Simulation summary

Mo(110)-(2×1) with 0.5 ML of O in threefold hollow sites, surface Mo atom (bonded to 2 O and 10 Mo, and to Cl of the adsorbate; 1.2 Å below the adsorbate-free surface's top heavy atom) beside intact adsorbed HfCl4, coverage 0.89 per nm² / r2SCAN ΔSCF on r2SCAN+rVV10 geometries (remark: its lab check passed, but had no case like this; at best metastable, as a reacted form is lower) / Mo 3d5/2 core-electron binding energy (CEBE) from EF on a scale anchored to one measured line: 228.23 eV / EB(Mo 3d5/2) − EB(substrate Mo 3d5/2): 0.33 eV / Mo 3d5/2 BE shift from the substrate line (initial-state part only): 0.40 eV / ΔBE_final(Mo 3d5/2) vs. substrate peak: -0.07 eV